DFT results

- polar orthorhombic (Pca21) HfO2 with Ca on 3.12% of the cation sites and Mo on 3.12% of the cation sites, stress-free, one quasi-random Hf30CaMoO64 cell, single domain, axis 1 the long one and 3 along the polarization as counted from fluorite: PBEsol (remark: not checked against measurements) stiffness tensor element c44 86 GPa, stiffness tensor element c55 86 GPa, stiffness tensor element c66 126 GPa
- α-cristobalite SiO₂(101) surface with 4.9 single silanol groups per nm², C atom (in C6H18SbSi2Sn; bonded to 3 H and Si; one of 6 alike) of the adsorbed product of the step O-SnCl* + Sb(SiMe3)3 → O-Sn(Sb(SiMe3)2)* + SiMe3Cl (earlier: SnCl2 binds at O-H and loses Cl as HCl), coverage 0.61 per nm²: r2SCAN+rVV10 (remark: the product may have lower forms) r(C-H) 1.09 Å, r(C-Si) 1.88 Å, height above the topmost non-hydrogen atom of the adsorbate-free surface 4.3 Å
- sphalerite-type AlN with Be and Si occupying 4.17% and 4.17% of the cation sublattice, respectively, stress-free, one quasi-random Al44Be2Si2N48 cell: PBEsol (remark: not checked against measurements) energy above the wurtzite phase 48.0 meV per formula unit
- amorphous mixed oxide of indium, gallium and zinc in the atomic proportions 1:4:1, In atom (bonded to 6 O; 2.52 Å from the defect) at interstitial H (charge -1; as a hydroxyl; nearest metals Zn at 2.3 Å, Ga at 2.3 Å, In at 2.5 Å, Ga at 2.8 Å and Ga at 3.0 Å): HSE06 on r2SCAN geometries (remark: such values missed their lab check, which had only other elements; a learned potential made the glass; metals trap two of the electrons, and in HSE06 such forms are almost never as stable as charge +1) ¹¹⁵In NQCC (C_Q) 200 MHz
- hydrogen interstitial (H_i) in a-In-Ga-Mg-O with In:Ga:Mg = 1:1:1: HSE06 + transition-state theory with r2SCAN prefactors (remark: a learned potential made the glass; the activation energy is too high, to judge by measurements on In-Ga-Zn oxides) SD over samples of the activation energy for defect diffusion (charge +1, 100–400 °C) 0.34 eV
- amorphous In-Zn-O with In:Zn = 5:1, In atom (bonded to 5 O; 3.94 Å from the defect) at an O vacancy holding two H (charge +2; as one H on metal and a hydroxyl; the missing O was bonded to 3 In; nearest metals In at 1.9 Å, In at 2.2 Å, In at 2.7 Å, In at 3.1 Å and In at 3.3 Å): LAK on r2SCAN geometries (remark: such values missed their lab check, which had only other elements; a learned potential made the glass) ¹¹⁵In NQCC (C_Q) -187 MHz
- bond-breaking step CH₃OH* → CH₂OH* + hydrogen adatom on molybdenum (321) with a preadsorbed N(CH₃)₂ density of 3.6 nm⁻², 1.11 nm² cell: optB88-vdW//rev-vdW-DF2 (remark: the same calculation in rev-vdW-DF2 missed its lab check on clean surfaces' barriers) intrinsic activation energy of the surface step, from the adsorbed reactant 0.91 eV, activation energy of the reverse reaction from the separately adsorbed products 1.02 eV, E_TS relative to the gas-phase reactant 0.49 eV, coverage-induced shift of the transition-state energy from its clean-surface value, both relative to the gas phase 0.79 eV
- cation-codoped polar orthorhombic ZrO₂ containing Ca (6.25% of cation sites) and Mo (6.25% of cation sites), stress-free, one quasi-random Zr28Ca2Mo2O64 cell: r2SCAN (remark: not checked against measurements; uncertain, as one strain is very soft) Hill-averaged bulk modulus 157 GPa, VRH shear modulus 91 GPa
- gas-phase reaction [BMe2(OAc)]2 → 2 BMe2(OAc): a collision-limit estimate on ωB97M-V//PBE0-D3(BJ) (remark: not checked against measurements) log10 of the upper limit to the high-pressure-limit rate constant (s⁻¹) at 200 °C 12.9
- CdTe (cadmium telluride) (F-43m), in compression along [111], other stresses relaxed: RPBE true compressive stress at 0.8% compression 0.36 GPa, true compressive stress at 2% compression 0.91 GPa, true compressive stress at 4% compression 1.75 GPa, true compressive stress at 6% compression 2.59 GPa, true compressive stress at 8% compression 3.39 GPa, true compressive stress at 10% compression 4.13 GPa
- a shorted capacitor of wurtzite Al0.67Sc0.33N (0001) between Ru-ended RuAl(001) electrodes, 8 cation planes thick, ordered alloy with zigzag chains of the rarer cation, CsCl-type RuAl strained to fit the film, abrupt single-domain model, polarized from bottom to top, with one N moved from the film's outermost layer into the electrode at the bottom interface, one per 83 Å², neutral cell: r2SCAN+rVV10 (remark: not checked against measurements; the electrode is strained by up to 5.5%) energy to transfer that N atom into the electrode 2.09 eV, number of electrons donated by the defect to the bottom electrode's own atoms (Bader analysis) -0.51, number of electrons accepted from the defect by the atoms of the top electrode itself, from Bader charge analysis 0.40, Bader atomic charge of the relocated N -1.60 e, depth of the moved N inside the electrode, from its first metal plane 3.09 Å
- aqueous [Pt(C2H4NO2)(OH)(H2O)], square planar, singlet, ligand bound by 1 amine N and 1 carboxyl O; ligand, in any protonation state: glycinate: ωB97M-V/SMD//B3LYP-D4 with no outer waters E_HOMO -9.021 eV, E_LUMO (possibly a diffuse state) 0.706 eV, continuum solvation free energy ΔG_solv -144.1 kJ/mol, dipole moment 7.96 D
- one Pb atom on free-standing monolayer 1T-PtS2 with two S vacancies, one in each face and as close as they can be: RPBE on r2SCAN+rVV10 geometries (remark: the same calculation in r2SCAN+rVV10 missed its lab check; the empty opening is metastable) most favorable site energy, adatom on the perfect sheet as reference -1.95 eV, transition-state energy of through-layer migration, adatom on the pristine layer as reference 0.33 eV
- freestanding (111)-oriented monoclinic Hf₀.₅Zr₀.₅O₂ (P21/c) thin film with a thickness of 5 cation layers, Hf and Zr in alternate planes, with 3 NH3 taken up on each face per 49 Å² cell: r2SCAN+rVV10 (remark: not checked against measurements) surface stress ⊥ 7.29 Å cell edge (+ tensile, − compressive) 0.20 N/m, absolute shear surface stress along the 7.29 Å lattice vector 0.62 N/m
- reaction Ni(iPr-dad)* → Ni(CH3CH(CH3)NCHCHNC(CH3)CH3)* + H* on Ni/Si-terminated NiSi(010) (axes b < a < c), iPr-dad: 1,4-diisopropyl-1,4-diazabutadiene: harmonic transition-state theory on r2SCAN+rVV10//rev-vdW-DF2 (remark: the same calculation in rev-vdW-DF2 missed its lab check on barriers) log10 of the reverse reaction rate per site in s⁻¹ at unit coverages and 300 °C 4.4
- C (carbon) (Fd-3m), hydrogen–beryllium complex (Hᵢ–Be(C)), charge -1, atom: C with 3 C at 1.51 Å and 1 Be at 1.59 Å, 1.6 Å from the defect: HSE06 ΔSCF on r2SCAN geometries (remark: such values missed their lab check; one k-point can split like atoms by about 0.3 eV) ΔBE(C 1s) vs. defect-free bulk -3.22 eV